Calculated properties

1. IrRuFeGe (space group P2_1/m, #11), (100) facet: r2SCAN adsorption energy E_ads of F at the r2SCAN level -0.24 eV
2. Nb6Zr13C18O2 (space group R-3m, #166), (0001) facet: r2SCAN adsorption energy E_ads of F at the r2SCAN level 0.58 eV
3. Pt3Ni5 (space group P3m1, #156), (0001) facet, slab: large: r2SCAN adsorption energy E_ads of F at the r2SCAN level 0.34 eV
4. Au2Ti2C (space group P-3m1, #164), (0001) facet, slab: large: r2SCAN adsorption energy E_ads of F at the r2SCAN level 0.04 eV
5. BeTi2Ge3Te (space group P4/nmm, #129), (001) facet, slab: large: r2SCAN adsorption energy E_ads of F at the r2SCAN level -0.04 eV
6. PtNi2S (space group I4/mmm, #139), (001) facet, slab: large: r2SCAN adsorption energy E_ads of F at the r2SCAN level 1.14 eV
7. PtMo2 (space group P2_1/m, #11), (001) facet, slab: large: r2SCAN adsorption energy E_ads of F at the r2SCAN level -0.65 eV
8. Ru2Pt3Au2 (space group Pnma), (100) surface: r2SCAN adsorption energy E_ads of F at the r2SCAN level 1.32 eV
9. ZnCu4AgO8 (space group C2/m, #12), (100) facet, slab: large: r2SCAN adsorption energy E_ads of F at the r2SCAN level 2.62 eV
10. Cu2AgO4 (space group P2_1, #4), (11-1) facet: r2SCAN adsorption energy E_ads of F at the r2SCAN level 0.51 eV
11. AlAu2Ir2Ti2 (space group I4/mmm, #139), (001) facet, slab: large: r2SCAN adsorption energy E_ads of F at the r2SCAN level 0.28 eV
12. Al2Au2Fe3 (space group I4/mmm, #139), (001) facet, slab: large: r2SCAN adsorption energy E_ads of F at the r2SCAN level 0.50 eV
13. Ti2HfPdS6 (space group P312, #149), (0001) facet, slab: large: r2SCAN adsorption energy E_ads of F at the r2SCAN level 0.81 eV
14. CuSbTe (space group Pnma, #62), (100) facet, slab: large: r2SCAN adsorption energy E_ads of F at the r2SCAN level 0.21 eV
15. InHf (space group Cmcm, #63), (111) facet, slab: large: r2SCAN adsorption energy E_ads of F at the r2SCAN level -2.48 eV
16. Ti6GaC (space group R-3), (3-2-12) surface: r2SCAN adsorption energy E_ads of F at the r2SCAN level -2.79 eV